DFT results

r²SCAN with spin–orbit coupling gives hole-type charge carriers in Ba3CaGe2O6 (space group P-3m1) a (PF/τ)_max (300 K) of 4.4 ×10¹⁰ W/(m K² s), a (PF/τ)_max (600 K) of 11 ×10¹⁰ W/(m K² s) and a (PF/τ)_max (900 K) of 17 ×10¹⁰ W/(m K² s). r²SCAN with spin–orbit coupling gives electrons in Pb3O4 (space group P42/mbc) a (PF/τ)_max (300 K) of 2.5 ×10¹⁰ W/(m K² s), a (PF/τ)_max (600 K) of 6.7 ×10¹⁰ W/(m K² s) and a (PF/τ)_max (900 K) of 12 ×10¹⁰ W/(m K² s). r²SCAN with spin–orbit coupling gives CB electrons in alpha-Zn2V2O7 a (PF/τ)_max (300 K) of 13 ×10¹⁰ W/(m K² s), a (PF/τ)_max (600 K) of 18 ×10¹⁰ W/(m K² s) and a (PF/τ)_max (900 K) of 19 ×10¹⁰ W/(m K² s). r²SCAN with spin–orbit coupling gives CB electrons in BaAg2MgV2O8 (space group P-3) (remark: The electrons are so heavy that they may hop rather than move in bands, which the calculation assumes) a (PF/τ)_max (300 K) of 11 ×10¹⁰ W/(m K² s), a (PF/τ)_max (600 K) of 11 ×10¹⁰ W/(m K² s) and a (PF/τ)_max (900 K) of 9.9 ×10¹⁰ W/(m K² s).